## Pt3 Si2 [P-3m1], on the lattice of Ir3Si2
MS-PBEl results
density of states within about 0.2 eV of the Fermi energy: 0.586 states/eV per atom